When the (10-10) surface of La2Cu3Ga6 (P-62m) (19.7 Å film) is calculated with GGA-PBEsol, the density of states within about 0.2 eV of the Fermi energy is 0.599 states/eV per atom.
We ran HISS on a (112̄0)-oriented surface of ZrTa₃Al₂C₂ (P3m1, trigonal) (thickness t = 4.7 Å) and found that its density of states within about 0.2 eV of the Fermi energy is 0.386 states/eV per atom.
When RuI3 (R-3) is calculated with rVV10, the density of states within about 0.2 eV of the Fermi energy is 1.275 states/eV per atom.
When a (001) film of ScHfNi (about 8 Å thick (on the ordered crystal's own axes), with Lu for the outermost Sc) is calculated with GGA-PBEsol (remark: doubtful: the average over energy may be far from the value at the Fermi level itself, and can even change the other way), the density of states within about 0.2 eV of the Fermi energy is 1.147 states/eV per atom.
When a (112̄0)-oriented surface of Y₂Ni₂Te (P6̄m2, hexagonal) (thickness t = 4.0 Å) is calculated with HSE03, the density of states within about 0.2 eV of the Fermi energy is 0.555 states/eV per atom.
We ran GGA-PBEsol on the (11-20) surface of CuGePS (R3m) (5.6 Å film) and found that its density of states within about 0.2 eV of the Fermi energy is 0.390 states/eV per atom.
When a (101̄0)-oriented surface of Mg₃Ir₂PdIn₃ (P6̄2m, hexagonal) (thickness t = 6.6 Å) is calculated with HSE06 hybrid DFT, the density of states within about 0.2 eV of the Fermi energy is 0.364 states/eV per atom.
When a slab model of the (010) surface of Ru₃Ga₂Al (t_film ≈ 13 Å, surface ∥ parent {110}_cubic, outermost Ga → Ge) is calculated with WC, the density of states within about 0.2 eV of the Fermi energy is 0.844 states/eV per atom.
We ran GGA-PBEsol on the (110) surface of Ti4AuZn (P4/mmm) (6.4 Å film) and found that its density of states within about 0.2 eV of the Fermi energy is 1.711 states/eV per atom.
We ran GGA-PBEsol on a (100)-oriented surface of CaSc₂Zn₉ (C2/m, monoclinic) (thickness t = 12.8 Å) and found that its density of states within about 0.2 eV of the Fermi energy is 0.620 states/eV per atom.
We ran HSE06 hybrid DFT on a (101̄0)-oriented surface of Y₃Ir₂NiAl₃ (P6̄2m, hexagonal) (thickness t = 6.0 Å) and found that its density of states within about 0.2 eV of the Fermi energy is 0.559 states/eV per atom.
We ran GGA-PBEsol on NiCuIn₄ (P4/mmm, tetragonal) and found that its density of states within about 0.2 eV of the Fermi energy is 0.352 states/eV per atom.
When a slab model of the (100) surface of W₂RuNi (thickness ≈ 8 Å, indexed as {110} in the underlying tetragonal cell, Co substituted for the outermost Ni) is calculated with HSE06 hybrid DFT, the density of states within about 0.2 eV of the Fermi energy is 0.758 states/eV per atom.
When a (0001)-oriented surface of NbRu₃ (P6₃/mmc, hexagonal) (thickness t = 4.3 Å) is calculated with rev-vdW-DF2, the density of states within about 0.2 eV of the Fermi energy is 1.296 states/eV per atom.
When VMoO5 (Cm) is calculated with BLYP, the density of states within about 0.2 eV of the Fermi energy is 0.182 states/eV per atom.
When the (010) surface of Hf6CN5 (Cmmm) (6.8 Å film) is calculated with GGA-PBEsol (remark: doubtful), the density of states within about 0.2 eV of the Fermi energy is 0.211 states/eV per atom.